NaLi2Ca6N3Se3 (C2/m)
functional: r²SCAN
mean interatomic distance between lithium and its 2 nearest neighbouring atoms: 1.992 Å
mean interatomic distance between sodium and its 2 nearest neighbouring atoms: 2.312 Å